Calculated properties

Q: What does rigid-ion Morse (force field) give for MgSiO₃ [R32] (+1.2% axial strain in the [11̄00] direction)?
A: The elastic strain energy is 0.927 meV/atom and the uniaxial stress (tension positive) is 2.683 GPa.

Task: estimate the PBE result for CaCdF₄ [R3̄m] (biaxially strained by +1.5% in the (101̄0) plane).
Answer: elastic strain energy 1.779 meV/atom and avg. in-plane stress (+ = tension) 1.672 GPa

Q: What does PBEsol give for AlTaO₄ [Pbcn] (biaxially strained by -1% in the (001) plane)?
A: The elastic strain energy is 2.952 meV/atom and the avg. in-plane stress (+ = tension) is -4.447 GPa.

Task: estimate the AM05 result for vacancy-ordered double perovskite Cs₂SnCl₆ (biaxially strained by -0.75% in the (001) plane).
Answer: elastic strain energy 0.233 meV/atom and avg. in-plane stress (+ = tension) -0.102 GPa

Q: What does PBE give for alpha-Ga₂O₃ [R3̄c] (-1.2% axial strain in the [0001] direction)?
A: The elastic strain energy is 1.316 meV/atom and the uniaxial stress (tension positive) is -3.224 GPa.

Task: estimate the PBEsol result for Bi₄P₂Te₅Se [P3m1] (biaxially strained by +1% in the (101̄0) plane).
Answer: elastic strain energy 1.392 meV/atom and avg. in-plane stress (+ = tension) 0.761 GPa

Task: estimate the PBE result for Cu₄AlGa₃O₈ [P3̄m1] (biaxially strained by +2.4% in the (0001) plane).
Answer: elastic strain energy 9.843 meV/atom and avg. in-plane stress (+ = tension) 5.948 GPa

Task: estimate the PBE result for pre-perovskite PbTiO3 [I4/m] (+3% biaxial strain in the (001) plane).
Answer: elastic strain energy 5.220 meV/atom and avg. in-plane stress (+ = tension) 1.966 GPa

Task: estimate the PBE result for La₂YAl₃O₉ [Cmmm] (biaxially strained by -1.6% in the (001) plane).
Answer: elastic strain energy 6.887 meV/atom and avg. in-plane stress (+ = tension) -6.460 GPa

Q: What does LDA give for InSc2AlN4 [P-4m2] (+0.75% biaxial strain in the (001) plane)?
A: The elastic strain energy is 0.428 meV/atom and the avg. in-plane stress (+ = tension) is 0.681 GPa.

Q: What does PET-MAD-S 1.6 (machine-learned potential) give for GaAlN2 [R-3m] (-1% biaxial strain in the (0001) plane)?
A: The elastic strain energy is 3.788 meV/atom and the avg. in-plane stress (+ = tension) is -7.018 GPa.

Task: estimate the GFN1-xTB (tight binding) result for TiO₂(B) (-0.75% axial strain in the [010] direction).
Answer: elastic strain energy 0.345 meV/atom and uniaxial stress (tension positive) -1.351 GPa